Rh2NiInB (No. 123), neutral missing In atom, 30-atom cell, from the pure elements / r2SCAN / E$_{form}$ 3.9 eV
NbZrSi$_2$As$_2$ (P4mm), Hf substitutional on Zr (Hf$_{Zr}$), 1-in-4 replacement / HSEsol / density of states N(E) averaged over approximately E$_F$ ± 0.4 eV 0.214 states/eV per atom
ZnCsAs (P$\bar{6}$m2), (11$\bar{2}$0)-oriented surface, film thickness 6.3 Å / HSE06 / conduction band minimum below the vacuum level 2.1 eV
FeZr$_3$ (Cmcm), (100)-oriented surface, film thickness 8.1 Å / PBEsol / theoretical VBM–CBM gap 0.0 eV
MoTi (Pmmn), (001)-oriented surface, film thickness 8.9 Å / PBEsol / density of states N(E) averaged over approximately E$_F$ ± 0.2 eV 1.584 states/eV per atom
ordered In$_{0.4}$Ga$_{0.6}$P (C2), neutral P vacancy (V$_{P}$) (site 1 of 3), calculated in a cell of 30 atoms / HSE06 / theoretical largest gap near E$_F$ 1.314 eV / theoretical energy separation between the highest filled and lowest empty states 0.000 eV; vs expt.: In0.4Ga0.6P (alloy, F-43m): optical gap 1.85 eV (continuous film 3-3.5 nm thick on GaP(111), ion-implanted and annealed, light absorption edge extrapolation)
CuRhTi$_6$ (I4/mmm) / r2SCAN / density of states N(E) averaged over approximately E$_F$ ± 0.2 eV 0.917 states/eV per atom
ReW$_3$S$_2$Se$_6$ (Pm), Ta substitutional on W (Ta$_{W}$) (site 2 of 3), 1-in-6 replacement / EV93 / density of states N(E) averaged over approximately E$_F$ ± 0.4 eV 0.287 states/eV per atom
Sn$_3$S$_4$Se$_2$ (C2/m), atomically thin sheet, 1L / rev-vdW-DF2 / enthalpy of formation -0.4 eV/atom
SrAgSi (P63/mmc) / HSE06 / density of states N(E) averaged over approximately E$_F$ ± 0.4 eV 0.548 states/eV per atom
Hf5ZrFe2 (Cm) / PBEsol / cell volume per atom 19 Å³/atom
molybdenum(IV) oxide, slab cut parallel to the (111) plane, ~8 Å thick, outermost O replaced by S / MGGAC / net magnetic moment μ 0.7 Bohr magnetons per atom
Cr$_2$CaSe$_4$ (P2/m), neutral Se vacancy (V$_{Se}$) (3-fold site), calculated in a cell of 28 atoms / r2SCAN+rVV10 / total spin moment m$_s$ of the cell 26 μB / largest local spin magnetic moment μ$_{spin}$ 3.485 μB
BiCuO$_2$ (C2/m), (010)-oriented surface, film thickness 7.2 Å / PBEsol / specific surface energy 0.3 J/m2
MoCr (Cmmm), (010) surface, 12.8 Å film / PET-OMat-S (machine-learned potential) / specific surface energy 2.7 J/m2
Cu$_2$GeSe$_2$Te (Imm2) / r2SCAN / cell volume per atom 23 Å³/atom
Sn$_2$Ni$_3$Zr$_2$ (R3m) / PET-OMat-S (machine-learned potential) / elastic stiffness coefficient c$_{44}$ 55.52 GPa / ν (Hill average) 0.317 / speed of sound (longitudinal, polycrystalline) 4.978 km/s / isotropic aggregate V$_S$ 2.579 km/s / θ$_D$^el 332.5 K
scandium sesquitelluride (P$\bar{1}$), Y substitutional on Sc (Y$_{Sc}$) (site 2 of 5), 1-in-16 replacement / PBEsol / substitutional energy -0.3 eV
Hf3VN4 (Pm-3m) / PBEsol (remark: not the ground state) / ν (Hill average) 0.244 / speed of sound (longitudinal, polycrystalline) 6.342 km/s / isotropic aggregate V$_S$ 3.689 km/s / θ$_D$^el 549.5 K
CuScSrSeTe$_2$ (Cmcm), (110)-oriented surface, film thickness 4.0 Å / TM / ionization energy 4.8 eV
AuFr$_4$Cl$_3$ (Cmmm), neutral Au interstitial (Au$_{i}$), calculated in a cell of 32 atoms / RS-DDH (remark: doubtful) / theoretical largest gap near E$_F$ 2.136 eV
scheelite-type calcium molybdenum oxide (I4$_1$/a), Pd substitutional on Mo (Pd$_{Mo}$), 1-in-4 replacement / r2SCAN / substitutional energy 11.4 eV
La4Hf3O12 (R-3) / MACE-MPA-0 (machine-learned potential) / G$_{VRH}$ 72.61 GPa / isotropic Young's modulus in the Voigt–Reuss–Hill (VRH) scheme 186.9 GPa / elastic stiffness coefficient c$_{11}$ 289.9 GPa / elastic stiffness coefficient c$_{12}$ 133.3 GPa / elastic stiffness coefficient c$_{13}$ 92.24 GPa / elastic stiffness coefficient c$_{33}$ 168.8 GPa
Al$_3$Au$_2$Y$_3$ (P31m), Cd substitutional on Au (Cd$_{Au}$), 1-in-6 replacement / LDA (remark: doubtful: it includes the strain energy of another functional's geometry) / substitutional energy 1.4 eV
MgCaGe (Pnma), P substitutional on Ge (P$_{Ge}$), 1-in-8 replacement / HSE06 / theoretical largest gap near E$_F$ 0.323 eV / theoretical energy separation between the highest filled and lowest empty states 0.000 eV
SnGeSe$_3$ (P2$_1$/c) / HSE06 / theoretical VBM–CBM gap 1.5 eV
ZnCuAs (P$\bar{3}$m1), (0001)-oriented surface, film thickness 14.4 Å / r2SCAN / average nearest-neighbor distance 2.440 Å / height difference between the highest and lowest nuclei in the film 11.89 Å / min. internuclear distance 2.386 Å
tetragonal hafnium(IV) oxide, (100)-oriented surface, film thickness 5.3 Å / r2SCAN (remark: doubtful: the cell's symmetry or starting geometry may have kept it from a lower structure) / theoretical VBM–CBM gap 3.1 eV; vs expt.: HfO2 (phase not stated): band gap 5.6 eV (approximate, gate dielectric)
Y$_2$GeMoO$_8$ (I$\bar{4}$), La substitutional on Y (La$_{Y}$) (site 2 of 2), with 25% lanthanum / r2SCAN50 / theoretical largest gap near E$_F$ 7.379 eV / theoretical energy separation between the highest filled and lowest empty states 7.379 eV
AuPt$_2$Sr$_6$ (P$\bar{3}$1m), (11$\bar{2}$0)-oriented surface, film thickness 14.8 Å / PET-OMat-S (machine-learned potential) / specific surface energy 0.5 J/m2
skutterudite iridium triarsenide, Pb substitutional on As (Pb$_{As}$), 1-in-24 replacement / AM05 / theoretical energy separation between the highest filled and lowest empty states 0.000 eV
Ga$_6$CoLa (P4/mmm), neutral La on the Co site (La$_{Co}$), calculated in a cell of 32 atoms / PBEsol / density of states N(E) averaged over approximately E$_F$ ± 0.4 eV 0.420 states/eV per atom